Simulation summary

Sn5Ni6Ca3 [Immm] by r2SCAN meta-GGA -> mean Bader charge (Ca) 1.36 e, mean Bader charge (Ni) -0.47 e, mean Bader charge (Sn) -0.25 e
ordered Sr0.5Ca0.5Zn [Fm-3m] by r2SCAN meta-GGA -> mean Bader charge (Sr) 1.23 e, mean Bader charge (Ca) 1.29 e, mean Bader charge (Zn) -1.26 e
PbCd2Cl6 [P-31m] by r2SCAN+rVV10 -> mean Bader charge (Pb) 1.38 e, mean Bader charge (Cd) 1.23 e, mean Bader charge (Cl) -0.64 e
In2Ga2Sn [C2/m] by r2SCAN meta-GGA -> mean Bader charge (In) 0.21 e, mean Bader charge (Ga) -0.11 e, mean Bader charge (Sn) -0.21 e
Mn2Mo [P6_3/mmc] by r2SCAN meta-GGA -> mean Bader charge (Mo) 0.13 e, mean Bader charge (Mn) -0.07 e
La4ON2 [R-3m] by r2SCAN+rVV10 -> mean Bader charge (La) 1.31 e, mean Bader charge (O) -1.47 e, mean Bader charge (N) -1.89 e
PtPdNiHf [Pmmm] by r2SCAN meta-GGA -> mean Bader charge (Hf) 1.85 e, mean Bader charge (Ni) -0.18 e, mean Bader charge (Pd) -0.59 e, mean Bader charge (Pt) -1.09 e
Ba8As5O [I-4] by r2SCAN+rVV10 -> mean Bader charge (Ba) 1.27 e, mean Bader charge (As) -1.74 e, mean Bader charge (O) -1.49 e
OsAlCoO6 [P-31c] by r2SCAN+U -> mean Bader charge (Co) 1.54 e, mean Bader charge (Al) 2.59 e, mean Bader charge (Os) 2.70 e, mean Bader charge (O) -1.14 e
Pd9AgBi2 [P4/mmm] by r2SCAN meta-GGA -> mean Bader charge (Pd) -0.18 e, mean Bader charge (Ag) 0.13 e, mean Bader charge (Bi) 0.72 e
Sn2Ga2In7 [C2/m] by r2SCAN meta-GGA -> mean Bader charge (In) 0.05 e, mean Bader charge (Ga) -0.11 e, mean Bader charge (Sn) -0.05 e
Fe3O2(BO3) [Pbam] by r2SCAN+U -> mean Bader charge (Fe) 1.63 e, mean Bader charge (B) 2.41 e, mean Bader charge (O) -1.46 e
SrCa5Cd4 [P4/mmm] by r2SCAN meta-GGA -> mean Bader charge (Ca) 1.20 e, mean Bader charge (Cd) -1.51 e
Hg2K3 [Immm] by r2SCAN meta-GGA -> mean Bader charge (K) 0.66 e, mean Bader charge (Hg) -0.99 e
selenate jarosite KFe3Se2O14H6 by r2SCAN+U -> mean Bader charge (K) 0.89 e, mean Bader charge (Fe) 2.01 e, mean Bader charge (H) 0.62 e, mean Bader charge (Se) 2.98 e, mean Bader charge (O) -1.19 e
PtSr3Sb2 [Pnma] by r2SCAN+rVV10 -> mean Bader charge (Sr) 1.37 e, mean Bader charge (Pt) -1.31 e, mean Bader charge (Sb) -1.40 e